{"compound": "SmTiVFe₁₀", "space_group": "Imm2, orthorhombic", "method": "DFT (PBE)", "remark": "4f levels left out", "calculated gap between filled and empty bands at the mesh's k-points, which can be wider than the band gap (0 if under 0.1 eV) [eV]": 0.00}
{"compound": "Ca₂CdCrO₅", "space_group": "Cc, monoclinic", "method": "r2SCAN meta-GGA", "calculated gap between filled and empty bands at the mesh's k-points, which can be wider than the band gap (0 if under 0.1 eV) [eV]": 0.00}
{"compound": "Gd3EuB24", "space_group": "P4/mmm", "method": "PBE+U", "calculated gap between filled and empty bands at the mesh's k-points, which can be wider than the band gap (0 if under 0.1 eV) [eV]": 0.00}
{"compound": "LiSmCrO₄", "space_group": "C2, monoclinic", "method": "r2SCAN meta-GGA", "remark": "4f levels left out", "calculated gap between filled and empty bands at the mesh's k-points, which can be wider than the band gap (0 if under 0.1 eV) [eV]": 0.16}
{"compound": "FeTaO₄ (iron(III) tantalate)", "space_group": "I4₁md, tetragonal", "method": "PBE+U", "calculated gap between filled and empty bands at the mesh's k-points, which can be wider than the band gap (0 if under 0.1 eV) [eV]": 2.30}
{"compound": "KMnSnF7", "space_group": "Cmcm", "method": "r2SCAN meta-GGA", "calculated gap between filled and empty bands at the mesh's k-points, which can be wider than the band gap (0 if under 0.1 eV) [eV]": 2.32}
{"compound": "Ba₃ZnMnO₆", "space_group": "R3̄c, rhombohedral", "method": "r2SCAN meta-GGA", "calculated gap between filled and empty bands at the mesh's k-points, which can be wider than the band gap (0 if under 0.1 eV) [eV]": 2.71}
{"compound": "HgMnSbO4", "space_group": "P4322", "method": "r2SCAN meta-GGA", "calculated gap between filled and empty bands at the mesh's k-points, which can be wider than the band gap (0 if under 0.1 eV) [eV]": 0.00}
{"compound": "Ba2Cr2O5", "space_group": "Pbam", "method": "PBE+U", "calculated gap between filled and empty bands at the mesh's k-points, which can be wider than the band gap (0 if under 0.1 eV) [eV]": 1.01}
{"compound": "Hf₄Cr₅Mn₃", "space_group": "P6₃/mmc, hexagonal", "method": "DFT (PBE)", "calculated gap between filled and empty bands at the mesh's k-points, which can be wider than the band gap (0 if under 0.1 eV) [eV]": 0.00}
{"compound": "Sr₂CoZn₂F₁₀", "space_group": "C2/m, monoclinic", "method": "PBE+U", "calculated gap between filled and empty bands at the mesh's k-points, which can be wider than the band gap (0 if under 0.1 eV) [eV]": 3.64}
{"compound": "Cr₂Se₃O₉", "space_group": "P6₃/m, hexagonal", "method": "PBE+U", "calculated gap between filled and empty bands at the mesh's k-points, which can be wider than the band gap (0 if under 0.1 eV) [eV]": 3.18}
{"compound": "SrCaNi₄O₈", "space_group": "Pmmn, orthorhombic", "method": "PBE+U", "calculated gap between filled and empty bands at the mesh's k-points, which can be wider than the band gap (0 if under 0.1 eV) [eV]": 0.00}
{"compound": "TmCr₂Rh₂", "space_group": "Fddd, orthorhombic", "method": "DFT (PBE)", "remark": "4f levels left out", "calculated gap between filled and empty bands at the mesh's k-points, which can be wider than the band gap (0 if under 0.1 eV) [eV]": 0.00}
{"compound": "Mn₃Rh₆Pt₃B₅", "space_group": "P6̄2m, hexagonal", "method": "DFT (PBE)", "calculated gap between filled and empty bands at the mesh's k-points, which can be wider than the band gap (0 if under 0.1 eV) [eV]": 0.00}
{"compound": "KLi2FeO3", "space_group": "Cmcm", "method": "r2SCAN meta-GGA", "calculated gap between filled and empty bands at the mesh's k-points, which can be wider than the band gap (0 if under 0.1 eV) [eV]": 2.49}